Computed values

Within GGA-PBEsol, trigonal Al2CuNi2 (P3m1, #156) is found to have an average DOS within approximately ±0.2 eV of the Fermi level of 0.551 states/eV per atom, a G_VRH of 57.25 GPa, a polycrystalline Young's modulus (Hill) of 152.0 GPa, a C11 of 238.2 GPa, a C12 of 117.8 GPa and a C13 of 77.33 GPa.